Computed values

compound  space group  system  method  remark  result
regular Si-Si bond with added NH near the interface of SiO2 on relaxed Si0.25Ge0.75(001)  -  d_int = 0.7 Å (in Si0.25Ge0.75, from interface #2)  HISS  one site in one model; a lower structure may be missing; not checked against measurements  passivation reaction energy (negative = exothermic) with N2 and H2 molecules as reservoirs, E_F at mid-gap of Si0.25Ge0.75 -1.50 eV; passivation reaction energy (negative if exothermic) from NH3, releasing H2 (Fermi level at mid-gap of Si0.25Ge0.75) -0.28 eV
reaction MoO2F2(g) + Si2Cl6(g) → MoO2(SiCl3)F(g) + SiCl3F(g)  -  -  PBE0-D3(BJ)//ωB97X-D3(BJ)  not checked against measurements; a species has a lower, rearranged form  298 K reaction enthalpy -17.7 kJ mol⁻¹
Rh(100) surface carrying 10.5 adsorbed iodine atoms per nm², with no termination before adsorption  -  surface unit cell of 1.15 nm²  r²SCAN+rVV10  a rebuilt layer, which a real surface needn't reach; its electronic state is in doubt; r2SCAN+rVV10's magnetism here may be an artefact  mean net Bader charge before modification, lifted surface Rh atoms bonded to 5 added I atoms -0.04 e; ⟨q_Bader⟩ after modification, lifted surface Rh bonded to 5 added I 0.25 e
Ge3N4  P63/m  β-Si3N4-type structure, in tension along [2-1-10], other stresses relaxed  RPBE  not checked against measurements; the crystal gives way abruptly  engineering strain at the peak of the tensile stress–strain curve 18.8 %
clean Mo(110)  -  band of the in-plane vibration of H bonded to three Mo (mixed with the up-and-down vibration of H bonded to three Mo; the higher in wavenumber of 2 such; one mode per cell) at the reacting site after the step H2O → OH* + H* (H2O dissociates at a bond to H), 1.1 nm² supercell  r²SCAN+rVV10  not checked against measurements; the product may have lower forms  integrated IR absorption intensity per cell, polarised along the surface normal 0.2 km/mol
Pt(111) slab with a p(2×2) array of O adatoms in threefold fcc positions (¼ monolayer)  -  O atom (in C2H3O; bonded to C, and to Pt of the surface) of reacted acetic acid (split into C2H3O (on O and Pt) and OH (on Pt)), adsorbed at a surface density of 0.94 × 10¹⁴ per cm²  r²SCAN+rVV10  other products may be lower  bonded O–C distance 1.27 Å; interatomic distance of the O-Pt bond (adsorbate to substrate) 2.07 Å; vertical distance above the highest heavy atom of the adsorbate-free surface 0.9 Å
amorphous In-Ga-Zn oxide (In:Ga:Zn = 2:1:3)  -  O atom (bonded to 2 Ga and 1 Zn; 2.94 Å from the defect) at interstitial H (charge -1; as H on metal; nearest metals Zn at 1.7 Å, Ga at 1.8 Å, In at 2.6 Å, Ga at 3.0 Å and Zn at 3.0 Å)  DFT (r2SCAN)  not checked against measurements; a learned potential made the glass; usually not the lowest form at this charge; without the cell's charged background, about 0.2 eV higher per unit of positive charge; with the core hole its sign may differ  O 1s binding energy shift in the initial-state approximation, relative to the O mean in the pristine film 0.32 eV; initial-state chemical shift of the O 1s XPS binding energy from the same atom's defect-free value -0.02 eV
OH-terminated α-Al2O3(0001) with terminal and bridging OH densities of 5.1 and 5.1 nm⁻², respectively  -  Cl atom (no bond to the surface; accepting 3 H bonds from O) of reacted HCl (split into Cl (with no bond to the surface) and H (on O)), adsorbed at a surface density of 0.73 × 10¹⁴ per cm²  r²SCAN on r²SCAN+rVV10 geometries  other products may be lower  Bader effective charge of chlorine in the ground state -0.71 e; Bader atomic charge q(Cl) in the core-hole final state, hole charge counted 0.07 e; number of electrons gained by the adsorbate on core-hole formation from Bader analysis, which overestimates the charge transfer 0.22
splitting of an AlI adsorbate into aluminum and iodine adatoms on the Ni2Al3(10-11) face terminated by its aluminum layer  -  -  rev-vdW-DF2  this method puts whole depositions too far uphill  reaction energy E_rxn, non-interacting separate adsorbates -0.48 eV
amorphous In-Zn mixed oxide with a molar In-to-Zn ratio of 1:1  -  Zn atom (bonded to 4 O at 1.91 to 2.05 Å), defect-free quenched configuration #7  LAK on r²SCAN geometries  such values missed their lab check; a learned potential made the glass  ⁶⁷Zn NMR quadrupolar coupling parameter C_Q 26.7 MHz
Si(111), with one F on each top Si atom  -  etch step (*Si)3SiF + NF3(g) → (*Si)2SiF2 + *Si(NF2) (NF3 breaking the Si-Si back bond), 1.15 nm² cell  HSE06-D3(BJ)//r²SCAN+rVV10 with a ωB97M-V cluster correction  r2SCAN+rVV10 missed its lab check on barriers; a lower path may exist; a structure isn't fully relaxed; the path was followed in a higher electronic state; the saddle covers only part of the step  saddle-point energy relative to the separated reactants 1.06 eV
gaseous Ti(NMe2)3(SMe)⁻  -  doublet, anion of: tris(dimethylamido)(methanethiolato)titanium  ωB97X-D3(BJ)  -  Hirshfeld spin population on the methanethiolato ligand 0.04